Calculated properties

A Ga atom (bonded to 5 O; 3.87 Å from the defect) at an O vacancy holding one H (charge -1; as H on metal; the missing O was bonded to 2 Ga and 1 Zn; nearest metals Ga at 1.6 Å, Zn at 1.8 Å, Ga at 3.1 Å, Zn at 3.4 Å and Ga at 3.5 Å) in Ga-Zn-O in the amorphous phase (Ga:Zn at. ratio 2:1) was studied in r²SCAN (remark: not checked against measurements; a learned potential made the glass; metals trap two of the electrons; without the cell's charged background, about 0.2 eV higher per unit of positive charge; with the core hole its sign may differ), where its initial-state gallium 1s core-electron binding energy minus its mean value in the film without defects equals -0.32 eV and its change in the atom's initial-state Ga 1s binding energy on introducing the defect equals -0.04 eV.
Within r²SCAN, a Ga atom (bonded to 5 O; 3.62 Å from the defect) at interstitial H (charge +1; as a hydroxyl; nearest metals Ga at 2.5 Å, Ga at 2.5 Å, Ga at 2.6 Å, Ga at 2.8 Å and Ga at 2.8 Å) in Ga2O3 with an amorphous structure (remark: not checked against measurements; a learned potential made the glass; without the cell's charged background, about 0.2 eV higher per unit of positive charge; with the core hole its sign may differ) is found to have an initial-state gallium 1s core-electron binding energy minus its mean value in the film without defects of 0.07 eV and a change in the atom's initial-state Ga 1s binding energy on introducing the defect of 0.00 eV.